DFT results

DFT (r2SCAN) gives La₃WO₆Cl₃ (P6₃/m) an elastic modulus c11 of 166 GPa, an elastic modulus c12 of 67.0 GPa, an elastic modulus c13 of 53.7 GPa, an elastic modulus c33 of 206 GPa and an elastic modulus c44 of 47.7 GPa. DFT (r2SCAN) gives La₂Ir₂Al (Cmce) a mean atoms-in-molecules (AIM) basin volume for La of 21.8 Å3, a mean atoms-in-molecules (AIM) basin volume for Ir of 28.7 Å3 and a mean atoms-in-molecules (AIM) basin volume for Al of 10.7 Å3.